We ran harmonic transition-state theory on r²SCAN+rVV10//rev-vdW-DF2 on the reaction Al(N(CH3)2)(CH3)2* → Al(N(CH3)2)(CH3)* + CH3* on Mo(110) (remark: the same calculation in rev-vdW-DF2 missed its lab check on barriers; no saddle, as the path falls straight to the products) and found that its log10(k_rev/s⁻¹) at 300 °C, per site at unit coverages is 7.7 and its log10 γ at 300 °C, γ = reaction probability per gas-surface collision is 0.0.

When the reaction SiHI* → SiI* + H* on Si-terminated hexagonal MoSi2(10-11) is calculated with harmonic transition-state theory on RPBE//rev-vdW-DF2 (remark: no saddle was found on the path), the log10(k_rev/s⁻¹) at 300 °C, per site at unit coverages is 7.8.

We ran harmonic transition-state theory on r²SCAN+rVV10//rev-vdW-DF2 on the conversion of surface-bound Al(CH₃)₃Cl and RuCl(CO)₃ into surface-bound Ru(CH₃)Cl(CO)₃ and Al(CH₃)₂Cl on Ru(0001) (remark: the same calculation in rev-vdW-DF2 missed its lab check on barriers; close to its periodic image, so may depend on the cell's size; the barrier may be far too high, as the path may not begin at the reactant's lowest pose; the path may not begin at the reactant's pose; only an estimate, as no saddle converged) and found that its log10(k_rev/s⁻¹) at 300 °C, per site at unit coverages is -0.5.

When SiBr₂Cl₂* dissociation into SiBr₂Cl* and Cl* on the Si-terminated C49-TiSi₂(021) surface (a < c < b) is calculated with harmonic transition-state theory on RPBE//rev-vdW-DF2, the log10(k_rev/s⁻¹) at 300 °C, per site at unit coverages is -1.2 and the log10 γ at 300 °C, γ = reaction probability per gas-surface collision is -14.7.

We ran harmonic transition-state theory on optB88-vdW//rev-vdW-DF2 on the reaction Al(CH3)3Cl* → Al(CH3)2Cl* + CH3* on Al/Sc-terminated Al3Sc(111) (remark: the same calculation in rev-vdW-DF2 missed its lab check on barriers) and found that its log10(k_rev/s⁻¹) at 300 °C, per site at unit coverages is 3.7.

When *SiCl₂I₂ → *SiClI₂ + *Cl on t-WSi₂(112) (tetragonal phase, Si-terminated) is calculated with harmonic transition-state theory on r²SCAN+rVV10//rev-vdW-DF2 (remark: the same calculation in rev-vdW-DF2 missed its lab check on barriers; further bonds break past the saddle), the log10(k_rev/s⁻¹) at 300 °C, per site at unit coverages is -2.0 and the log10 γ at 300 °C, γ = reaction probability per gas-surface collision is 0.0.

We ran harmonic transition-state theory on RPBE//rev-vdW-DF2 on the reaction Ir(MeCp)(chd)* → Ir(cyclo[CH2CHCHCHCHCH])(MeCp)* + H* on Ir(211) (chd: 1,3-cyclohexadiene) (remark: a pose with a barely broken bond is lower; DFT didn't follow the whole path) and found that its log10(k_rev/s⁻¹) at 300 °C, per site at unit coverages is -7.9.

We ran harmonic transition-state theory on optB88-vdW//rev-vdW-DF2 on the reaction WO2Cl2* + B* → WO2Cl* + BCl* on W(110) (remark: the same calculation in rev-vdW-DF2 missed its lab check on barriers) and found that its log10(k_rev/s⁻¹) at 300 °C, per site at unit coverages is 6.5.

We ran harmonic transition-state theory on optB88-vdW//rev-vdW-DF2 on the reaction Al(CH3)3Cl* + Cu* → Al(CH3)2Cl* + Cu(CH3)* on Cu(111) (remark: the same calculation in rev-vdW-DF2 missed its lab check on barriers; the saddle is only one stage's, and another may be higher; a lower minimum than the products' lies just after the saddle; DFT didn't follow the whole path) and found that its log10(k_rev/s⁻¹) at 300 °C, per site at unit coverages is 7.5.

We ran harmonic transition-state theory on rev-vdW-DF2 on the reaction Al(CH3CH(CH2)CH3)(acac)* → Al(CH3CH(CH2)CH3)* + acac* on Al-terminated θ-CuAl2(001) (acac: acetylacetonate) (remark: this method missed its lab check on barriers; the surface itself rearranges; DFT didn't follow the whole path) and found that its log10(k_rev/s⁻¹) at 300 °C, per site at unit coverages is 9.4.

We ran harmonic transition-state theory on RPBE//rev-vdW-DF2 on the reaction Mo((CH3)3CN)* → MoN* + CH3C(CH3)CH3* on Mo/N-terminated β-Mo2N(001) (remark: the barrier may be too low, as DFT didn't follow the whole path) and found that its log10(k_rev/s⁻¹) at 300 °C, per site at unit coverages is 4.0.

We ran harmonic transition-state theory on RPBE//rev-vdW-DF2 on TiHF₃* ⟶ TiF₃* + H* at the Al-terminated (110) facet of γ-phase TiAl (remark: may include the slab's own magnetism; the saddle is mainly another motion than the bond's breaking) and found that its log10(k_rev/s⁻¹) at 300 °C, per site at unit coverages is 9.5.

When TaH* + H* → Ta* + H₂* on the silicon-terminated (101̄2) surface of TaSi₂ is calculated with harmonic transition-state theory on optB88-vdW//rev-vdW-DF2 (remark: the same calculation in rev-vdW-DF2 missed its lab check on barriers), the log10(k_rev/s⁻¹) at 300 °C, per site at unit coverages is 6.5.

We ran harmonic transition-state theory on optB88-vdW//rev-vdW-DF2 on loss of one H atom from adsorbed CH₃C(CH₂)CH₂ to the surface, forming CH₃C(CH)CH₂* and H*, on Al-terminated Al₃Ta(110) (remark: the same calculation in rev-vdW-DF2 missed its lab check on barriers; a lower minimum than the products' lies just after the saddle) and found that its log10(k_rev/s⁻¹) at 300 °C, per site at unit coverages is 11.0.

We ran harmonic transition-state theory on RPBE//rev-vdW-DF2 on loss of one Cl atom from adsorbed SiCl₃I to the surface, forming SiCl₂I* and Cl*, on Si-terminated Mo₃Si(110) (remark: DFT didn't follow the whole path) and found that its log10(k_rev/s⁻¹) at 300 °C, per site at unit coverages is 1.2 and its log10 γ at 300 °C, γ = reaction probability per gas-surface collision is -9.4.

When the reaction SiBr3I* → SiBr3* + I* on Si-terminated ZrSi2(021) (axes c < a < b) is calculated with harmonic transition-state theory on RPBE//rev-vdW-DF2 (remark: the saddle is mainly another motion than the bond's breaking), the log10(k_rev/s⁻¹) at 300 °C, per site at unit coverages is -0.5 and the log10 γ at 300 °C, γ = reaction probability per gas-surface collision is -7.8.

When the reaction Al(CH3)2Cl2* + CoCl* → Al(CH3)Cl2* + Co(CH3)Cl* on Al/Co-terminated CoAl(110) is calculated with harmonic transition-state theory on optB88-vdW//rev-vdW-DF2 (remark: the same calculation in rev-vdW-DF2 missed its lab check on barriers; further bonds break past the saddle), the log10(k_rev/s⁻¹) at 300 °C, per site at unit coverages is 9.9.

We ran harmonic transition-state theory on optB88-vdW//rev-vdW-DF2 on the elementary step SiH₃SiHSiH₃* + * → SiH₃SiH* + SiH₃* on Si-terminated CoSi₂(111) (remark: the same calculation in rev-vdW-DF2 missed its lab check on barriers; the saddle has no imaginary mode on a rigid slab) and found that its log10(k_rev/s⁻¹) at 300 °C, per site at unit coverages is 7.9.

We ran harmonic transition-state theory on r²SCAN+rVV10//rev-vdW-DF2 on the reaction Ta(NH3)F5* → Ta(NH2)F5* + H* on N-terminated ε-TaN(10-11) (remark: the same calculation in rev-vdW-DF2 missed its lab check on barriers; a bond is so stretched that an adsorbate may be little more than its pieces; the barrier may be far too high, as the path may not begin at the reactant's lowest pose) and found that its log10(k_rev/s⁻¹) at 300 °C, per site at unit coverages is -6.5.

When acac transfer from adsorbed Al(acac)(CH₃)₂ to the Al/Ir-terminated IrAl(110) surface to leave adsorbed Al(CH₃)₂ (acac: acetylacetonate) is calculated with harmonic transition-state theory on RPBE//rev-vdW-DF2 (remark: the saddle has no imaginary mode on a rigid slab; the barrier may be far too high, as the path may not begin at the reactant's lowest pose; DFT didn't follow the whole path), the log10(k_rev/s⁻¹) at 300 °C, per site at unit coverages is 4.0 and the log10 γ at 300 °C, γ = reaction probability per gas-surface collision is -23.1.

We ran harmonic transition-state theory on optB88-vdW//rev-vdW-DF2 on Ti(NH₃)Br* dissociation into TiBr* and NH₃* on the N/Ti-terminated TiN(100) surface (remark: the same calculation in rev-vdW-DF2 missed its lab check on barriers; a lower minimum than the products' lies just after the saddle) and found that its log10(k_rev/s⁻¹) at 300 °C, per site at unit coverages is 10.7.

We ran harmonic transition-state theory on RPBE//rev-vdW-DF2 on HI* + * → H* + I* on Hf/N-terminated HfN(100), with * a surface site (remark: the program warned about an electronic state; probably too high; no saddle, as the path falls straight to the products; a reactant or product has no intact minimum) and found that its log10(k_rev/s⁻¹) at 300 °C, per site at unit coverages is -8.2.

When the reaction Al(CH3)2Cl* + TiCl4* → Al(CH3)2Cl2* + TiCl3* on Al-terminated Al3Ti(110) is calculated with harmonic transition-state theory on RPBE//rev-vdW-DF2 (remark: close to its periodic image, so may depend on the cell's size), the log10(k_rev/s⁻¹) at 300 °C, per site at unit coverages is -1.3.

We ran harmonic transition-state theory on r²SCAN+rVV10//rev-vdW-DF2 on the reaction SiH2F2* → SiH2F* + F* on Rh(211) (remark: the same calculation in rev-vdW-DF2 missed its lab check on barriers; a bond is so stretched that an adsorbate may be little more than its pieces; it probably has a faster way to split; only an estimate, as no saddle converged; the slab's lower magnetic state isn't used; a reactant or product has no intact minimum) and found that its log10(k_rev/s⁻¹) at 300 °C, per site at unit coverages is 13.1.